1. NaLiSb2F12 (space group R-3m): RPBE (remark: doubtful) reciprocal of the direction-averaged inverse hole effective mass 4.956 mₑ
2. Sc4AlBN6 (space group P3m1): HSE03 calculated band gap 2.79 eV
3. CsRbPbBrI5 (space group Imm2): PBEsol V/N 41.8 Å³ per atom
4. HfZr2TiO8 (space group I-4), under biaxial strain of +3% in the (001) plane: r2SCAN V/N 11.5 Å³ per atom
5. ScGe2SbS5 (space group P3m1): LDA ΔE_f -0.81 eV per atom
6. Sr2ZrRuO6 (space group C2/m), uniaxial strain ∥ [001]: -2.4%, transverse dimensions constant: PBE mean nearest-neighbour distance 2.101 angstrom, shortest bond length from O to its first coordination sphere 1.977 angstrom, longest O bond length in the first coordination shell 2.087 angstrom
7. wurtzite SiC: HSE06@PBE calculated band gap 3.22 eV [experimental value: band gap = 3.33 eV (2H)]
8. SnSeO4 (space group C2/c): TPSS calculated band gap 2.75 eV
9. InGaAl2N4 (space group Cm): MACE-MPA-0 (machine-learned potential) ΔE_f -0.79 eV per atom
10. RuCo (space group R-3m): PBEsol (remark: not the ground state) V/N 11.9 Å³ per atom
11. ZrWMo4N6 (space group P3m1), -2.4% [1-100] uniaxial strain: PBEsol mean ε_trans 0.596 %
12. WMoN2 (space group P-3m1), under biaxial strain of +2% in the (11-20) plane: PBE electronic density of states near the Fermi level (within about 0.2 eV) 0.468 states/eV per atom, ⟨v_F⟩ 7.031 10⁵ m/s